{"compound": "MgBeBr4", "space_group": "C2/m", "method": "rev-vdW-DF2", "magnetic moment per atom [Bohr magnetons per atom]": 0.00}
{"compound": "KCuCdS2", "space_group": "I-4m2", "method": "r²SCAN", "magnetic moment per atom [Bohr magnetons per atom]": 0.00}